Simulation summary

4H-SiC (P63mc), interstitial Ru, 4H polytype, charge -2 by DFT-r2SCAN (remark: such values missed their lab check) -> initial-state C 1s BE shift vs. pristine bulk (one atom at 2.1 Å from the defect center, lower-valued of 2 distinct environments there) -0.80 eV, mean C 1s BE shift vs. defect-free bulk in the initial-state approximation (3 atoms 2.1 Å from the defect centre, higher-valued of 2 groups at this distance) -0.73 eV, C 1s binding-energy shift from the defect-free crystal in the initial-state approximation (average of 5 atoms 3.6 Å from the defect center) -0.67 eV
C (#227), vacancy–As defect pair (Vac_C–As_C), charge state -1 by DFT-r2SCAN (remark: such values missed their lab check) -> C 1s binding-energy shift from the defect-free crystal in the initial-state approximation (average of 6 atoms 2.0 Å from the defect center) -1.93 eV, C 1s binding-energy shift from the defect-free crystal in the initial-state approximation (average of 11 atoms 2.7 Å from the defect center) -0.93 eV